Calculated properties

formula; space group; case; experiment; theory; remark; valence band maximum below the vacuum level [eV]
Al2InSb3; No. 9; (010) slab, 6.7 Å film; -; HISS+SOC; -; 5.33
CaHSbZn; No. 160; (11-20) slab, 8.6 Å film; -; BLYP+D3(BJ); -; 3.81
KPZn; -; (11-20) film, about 8 Å thick, with Rb for the outermost K; -; DFT (PBEsol); -; 3.45
BaMgS2; Pnma; (001) surface, 13.8 Å film; -; DFT (r2SCAN); doubtful: the cell's symmetry or starting geometry may have kept it from a lower structure; 5.82
ordered W0.8Mo0.2S1.2Te0.8; No. 8; sheet, 2 layers; -; HISS+SOC; doubtful; 4.46
K2CuNbSe4; Fddd; (010) surface, 13.4 Å film; -; BEEF-vdW; -; 4.82
CdTe; No. 61; (110) slab, 9.0 Å film; CdTe (F-43m): ionisation energy = 5.78 eV ((110) face, photothreshold); vdW-DF3-opt1; -; 5.65
Cs2SrPb2Se4; C2/m; (100) surface, 8.3 Å film; -; BEEF-vdW; -; 4.58
ordered Mg0.5Cd0.25Zn0.25S; No. 8; (010) slab, 6.0 Å film; -; DFT (LDA); -; 6.45
Gd2Ge2O7; No. 12; (110) slab, 5.5 Å film; -; HSEsol; -; 7.52
Pb3Se2Sn2Te3; No. 12; (100) slab, 6.4 Å film; -; DFT (LDA); -; 4.72
Ca2O3Zn; No. 36; (100) slab, 11.2 Å film; -; DFT (LDA); -; 3.62
ordered Cd0.4Hg0.6Te; No. 44; (100) slab, 9.2 Å film; -; hybrid DFT (HSE06); -; 5.50
YRuO3; Pnma; (100) surface, 5.8 Å film; -; DFT (PBEsol); doubtful; 4.36
ClCsF2; No. 58; (001) slab, 9.7 Å film; -; DFT (r2SCAN); -; 6.80
SbScSe2Te; -; sheet; -; hybrid DFT (HSE06); doubtful; 5.14
MgN2Zn2; No. 164; (11-20) slab, 8.3 Å film; -; DFT (r2SCAN); -; 4.82
ordered Cd0.6Hg0.4S; No. 44; (100) slab, 8.3 Å film; -; DFT (r2SCAN); -; 6.06
CaO3Zr; No. 161; (11-20) slab, 5.6 Å film; -; DFT (PBEsol); -; 5.69
Mo3Re2S7Te3; Cm; sheet, 1 layer; -; SOGGA; doubtful; 4.91
CdMg2S2Se; No. 36; (010) slab, 7.1 Å film; -; HISS; -; 7.21
AgI4Li2Na; No. 121; (100) slab, 6.6 Å film; -; DFT (LDA); -; 5.69
ordered Sn0.5Ge0.5Se0.625Te0.375; No. 6; sheet, 1 layer; -; MS1; doubtful; 4.13
In8Te2Se3S3; -; sheet; -; DFT (r2SCAN); doubtful; 5.76
TlInSe; -; (100) film, about 11 Å thick (on the ordered crystal's own axes), with Cs for the outermost Tl; -; hybrid DFT (HSE06); -; 2.23
ordered SrS0.8Se0.2; No. 12; (100) slab, 12.3 Å film; -; TM; -; 3.46
Ga2Se5; No. 12; sheet, 1 layer; -; DFT (LDA); -; 5.50
Br2Li4O; No. 139; (100) slab, 7.8 Å film; -; HSE12s; -; 6.97
GeTe4Ti; -; sheet; -; DFT (LDA); -; 4.86
F6MgMn2; No. 148; (0001) slab, 10.1 Å film; -; DFT (r2SCAN); -; 6.42
F2KNO; No. 62; (100) slab, 3.4 Å film; -; DFT (r2SCAN); -; 6.82
Se10Sn2Ti2Zr; No. 12; sheet, 2 layers; -; DFT (LDA); -; 5.73